Calculated properties

α-AlF3(01-12) with a single AlF3 ad-unit, reaction Al(hfac)* + 2 F* → AlF2(hfac)(g) at the added Al atom (originally bonded to 5 F), in-plane supercell area: 1.92 nm2 | r2SCAN+rVV10 (remark: not checked against measurements; a state may be metastable) | energy cost of releasing the etch product from the surface into the gas phase 3.22 eV
fluorinated (-111)-oriented slab of monoclinic HfO2 with 18.3 × 10¹⁴ fluorine atoms per cm², reaction HfBr4* → Hf vacancy + HfBr4(g) at a top Hf atom (originally bonded to already come out onto the surface, 6.3 Å from its site, and has 6 F), rebuilt surface structure, A_cell = 1.31 nm² | ωB97M-V//r2SCAN+rVV10 (remark: not checked against measurements; a state may be metastable; the surface has many rebuilt forms, and lower ones may exist; the surface is metastable, as it has a lower form) | energy cost of releasing the etch product from the surface into the gas phase 2.73 eV
bare amorphous Al2O3, reaction AlCl3(NH3)* + 3 H* (on O) → Al vacancy holding 3 H + AlCl3(NH3)(g) at a top Al atom (originally bonded to 3 O), 1.11 nm² cell | HSE06-D3(BJ)//r2SCAN+rVV10 (remark: not checked against measurements; a state may be metastable; one patch of a glass that a learned potential made) | energy cost of releasing the etch product from the surface into the gas phase 2.57 eV
HfF4(100), reaction Hf(CH3)2* + 2 F* → Hf vacancy + HfF2(CH3)2(g) at a top Hf atom (originally bonded to 6 F), 1.52 nm² cell | rev-vdW-DF2//r2SCAN+rVV10 (remark: not checked against measurements) | energy cost of releasing the etch product from the surface into the gas phase 2.41 eV
NiCl2(10-14) with a single NiCl2 unit added, reaction Ni(NH3)2* + 2 Cl* → NiCl2(NH3)2(g) at the added Ni atom (originally bonded to 4 Cl), in-plane supercell area: 1.44 nm2 | RPBE//r2SCAN+rVV10 (remark: not checked against measurements; another spin state is close in energy) | energy cost of releasing the etch product from the surface into the gas phase -0.07 eV
amorphous HfO2 with 6.7 F/nm², reaction HfCl2* + 2 F* → Hf vacancy + HfF2Cl2(g) at a top Hf atom (originally bonded to 5 F and 1 O), in-plane supercell area: 1.19 nm2 | r2SCAN+rVV10 (remark: not checked against measurements; a state may be metastable; one patch of a glass that a learned potential made; the surface is metastable, as it has a lower form) | energy cost of releasing the etch product from the surface into the gas phase 4.21 eV
LaCl3(10-10) surface, reaction La(hfac)* + 2 Cl* → La vacancy + LaCl2(hfac)(g) at a top La atom (originally bonded to 8 Cl), in-plane supercell area: 1.96 nm2 | RPBE//r2SCAN+rVV10 (remark: not checked against measurements) | energy cost of releasing the etch product from the surface into the gas phase 1.44 eV
SnO2(110) (rutile, fluorinated, F coverage 9.3 nm⁻²), reaction Sn(hfac)3* + F* → Sn vacancy + SnF(hfac)3(g) at a top Sn atom (originally bonded to 5 O and 1 F), in-plane supercell area: 1.29 nm2 | r2SCAN+rVV10 (remark: not checked against measurements; a state may be metastable; crowded by its periodic images; sensitive to the slab's thickness) | energy cost of releasing the etch product from the surface into the gas phase 3.37 eV
CuCl2(001) surface, reaction CuBr2* → Cu vacancy + CuBr2(g) at a top Cu atom (originally bonded to 4 Cl), in-plane supercell area: 1.67 nm2 | HSE06-D3(BJ)//r2SCAN+rVV10 (remark: not checked against measurements; a lower magnetic state may exist; its electronic state is in doubt) | energy cost of releasing the etch product from the surface into the gas phase 3.65 eV
fluorinated bixbyite In2O3(111), with 3.4 F per nm², reaction In(HCOO)* + 2 F* → In vacancy + InF2(HCOO)(g) at a top In atom (originally bonded to 3 O and 3 F), 1.78 nm² cell | ωB97M-V//r2SCAN+rVV10 (remark: not checked against measurements; a state may be metastable) | energy cost of releasing the etch product from the surface into the gas phase 6.17 eV
β-Ga2O3(010) slab with a fluorinated surface holding 11.6 F per nm², reaction Ga(PMe3)* + 3 F* → Ga vacancy + GaF3(PMe3)(g) at a top Ga atom (originally bonded to 3 F and 2 O), in-plane supercell area: 1.37 nm2 | ωB97M-V//r2SCAN+rVV10 (remark: not checked against measurements; the surface is metastable, as it has a lower form) | energy cost of releasing the etch product from the surface into the gas phase 5.60 eV
CuCl(110) surface, reaction Cu(CH3COO)* → Cu vacancy + Cu(CH3COO)(g) at a top Cu atom (originally bonded to 3 Cl), in-plane supercell area: 1.60 nm2 | r2SCAN+rVV10 (remark: not checked against measurements; the whole slab distorted, so it may not be the real surface) | energy cost of releasing the etch product from the surface into the gas phase 3.51 eV
Ru(0001) with an adatom, reaction Ru(HCOO)3* → Ru(HCOO)3(g) at the added Ru atom (originally bonded to 3 Ru), 1.57 nm² cell | rev-vdW-DF2//r2SCAN+rVV10 (remark: not checked against measurements; a state may be metastable; its electronic state is in doubt) | energy cost of releasing the etch product from the surface into the gas phase 3.96 eV
clean wurtzite ZnO(10-10) surface, reaction Zn(Me2amd)2* + 2 H* (on O) → Zn vacancy holding 2 H + Zn(Me2amd)2(g) (Me2amd = N,N'-dimethylacetamidinate) at a top Zn atom (originally bonded to 3 O), in-plane supercell area: 1.34 nm2 | HSE06-D3(BJ)//r2SCAN+rVV10 (remark: not checked against measurements; a state may be metastable; crowded by its periodic images) | energy cost of releasing the etch product from the surface into the gas phase 4.15 eV
bare NiO(100) surface, reaction Ni(acac)2* + 2 H* (on O) → Ni vacancy holding 2 H + Ni(acac)2(g) at a top Ni atom (originally bonded to 5 O), in-plane supercell area: 1.38 nm2 | RPBE//r2SCAN+rVV10 (remark: not checked against measurements; another spin state is close in energy; crowded by its periodic images) | energy cost of releasing the etch product from the surface into the gas phase -1.21 eV
MgCl2(10-14), reaction Mg(THF)* + 2 Cl* → Mg vacancy + MgCl2(THF)(g) at a top Mg atom (originally bonded to 5 Cl), 1.56 nm² cell | rev-vdW-DF2//r2SCAN+rVV10 (remark: not checked against measurements) | energy cost of releasing the etch product from the surface into the gas phase 2.91 eV
a-GaF3, reaction Ga(CH3)3* → Ga vacancy + Ga(CH3)3(g) at a top Ga atom (originally bonded to 5 F), in-plane supercell area: 1.39 nm2 | rev-vdW-DF2//r2SCAN+rVV10 (remark: not checked against measurements; a state may be metastable; one site of one small amorphous model) | energy cost of releasing the etch product from the surface into the gas phase 1.95 eV
CdF2(111) surface, reaction Cd(CH3COO)* + F* → Cd vacancy + CdF(CH3COO)(g) at a top Cd atom (originally bonded to 7 F), in-plane supercell area: 1.50 nm2 | RPBE//r2SCAN+rVV10 (remark: not checked against measurements) | energy cost of releasing the etch product from the surface into the gas phase 2.02 eV
adatom-bearing Co(0001), reaction CoCl2(NH3)2* → CoCl2(NH3)2(g) at the added Co atom (originally bonded to 3 Co), in-plane supercell area: 1.31 nm2 | r2SCAN+rVV10 (remark: not checked against measurements; a state may be metastable; another spin state is close in energy) | energy cost of releasing the etch product from the surface into the gas phase 3.45 eV
bare CoO(100), reaction Co(hfac)2* + 2 H* (on O) → Co vacancy holding 2 H + Co(hfac)2(g) at a top Co atom (originally bonded to 5 O), 1.42 nm² cell | HSE06-D3(BJ)//r2SCAN+rVV10 (remark: not checked against measurements; a structure isn't fully relaxed; another spin state is close in energy; crowded by its periodic images) | energy cost of releasing the etch product from the surface into the gas phase 2.61 eV
a-HfOF2, reaction Hf(CH3)2* + 2 F* → Hf vacancy + HfF2(CH3)2(g) at a top Hf atom (originally bonded to 6 F), in-plane supercell area: 1.39 nm2 | HSE06-D3(BJ)//r2SCAN+rVV10 (remark: not checked against measurements; one site of one small amorphous model) | energy cost of releasing the etch product from the surface into the gas phase 2.24 eV
ZnF2(110) with a single ZnF2 unit added, reaction Zn* + 2 F* → ZnF2(g) at the added Zn atom (originally bonded to 5 F), in-plane supercell area: 1.65 nm2 | r2SCAN+rVV10 (remark: not checked against measurements) | energy cost of releasing the etch product from the surface into the gas phase 2.56 eV
SnF4(001) surface, reaction Sn(NMe2)2* + 2 F* → Sn vacancy + SnF2(NMe2)2(g) at a top Sn atom (originally bonded to 6 F), in-plane supercell area: 1.65 nm2 | HSE06-D3(BJ)//r2SCAN+rVV10 (remark: not checked against measurements; a state may be metastable) | energy cost of releasing the etch product from the surface into the gas phase 4.30 eV
MgF2(110), reaction Mg(NH3)* + 2 F* → Mg vacancy + MgF2(NH3)(g) at a top Mg atom (originally bonded to 5 F), 1.58 nm² cell | RPBE//r2SCAN+rVV10 (remark: not checked against measurements) | energy cost of releasing the etch product from the surface into the gas phase 4.23 eV
HfF4(100) with a single HfF4 unit added, reaction Hf* + 4 F* → HfF4(g) at the added Hf atom (originally bonded to 6 F), in-plane supercell area: 1.52 nm2 | RPBE//r2SCAN+rVV10 (remark: not checked against measurements) | energy cost of releasing the etch product from the surface into the gas phase -0.12 eV
β-ZrF4 (-111) surface, reaction ZrCl4* → Zr vacancy + ZrCl4(g) at a top Zr atom (originally bonded to 6 F), in-plane supercell area: 1.80 nm2 | RPBE//r2SCAN+rVV10 (remark: not checked against measurements; a state may be metastable) | energy cost of releasing the etch product from the surface into the gas phase -1.48 eV
a-AlOF, reaction AlCl* + 2 F* → Al vacancy + AlF2Cl(g) at a top Al atom (originally bonded to 4 F and 2 O), rebuilt surface structure, A_cell = 1.39 nm² | HSE06-D3(BJ)//r2SCAN+rVV10 (remark: not checked against measurements; one site of one small amorphous model) | energy cost of releasing the etch product from the surface into the gas phase 5.32 eV
(100) crystal face of the δ form of ZnCl2, reaction Zn(TMEDA)* + 2 Cl* → Zn vacancy + ZnCl2(TMEDA)(g) (TMEDA = tetramethylethylenediamine) at a top Zn atom (originally bonded to 4 Cl), in-plane supercell area: 1.82 nm2 | HSE06-D3(BJ)//r2SCAN+rVV10 (remark: not checked against measurements) | energy cost of releasing the etch product from the surface into the gas phase 1.78 eV
SrF2(111), reaction Sr(C2H5)* + F* → Sr vacancy + SrF(C2H5)(g) at a top Sr atom (originally bonded to 7 F), 1.29 nm² cell | ωB97M-V//r2SCAN+rVV10 (remark: not checked against measurements) | energy cost of releasing the etch product from the surface into the gas phase 6.49 eV
LiF(100) surface, reaction Li(CH3)* → Li vacancy + Li(CH3)(g) at a top Li atom (originally bonded to 5 F), in-plane supercell area: 1.18 nm2 | ωB97M-V//r2SCAN+rVV10 (remark: not checked against measurements) | energy cost of releasing the etch product from the surface into the gas phase 3.08 eV
CoCl2(10-14) surface, reaction Co(C2H5)2* → Co vacancy + Co(C2H5)2(g) at a top Co atom (originally bonded to 5 Cl), in-plane supercell area: 1.49 nm2 | rev-vdW-DF2//r2SCAN+rVV10 (remark: not checked against measurements; another spin state is close in energy; its electronic state is in doubt) | energy cost of releasing the etch product from the surface into the gas phase 2.40 eV
(110) face of rutile TiO2 without adsorbates, reaction Ti(acac)4* + 4 H* (on O) → Ti vacancy holding 4 H + Ti(acac)4(g) at a top Ti atom (originally bonded to 5 O), in-plane supercell area: 1.15 nm2 | r2SCAN+rVV10 (remark: not checked against measurements; a state may be metastable; crowded by its periodic images; sensitive to the slab's thickness) | energy cost of releasing the etch product from the surface into the gas phase 3.00 eV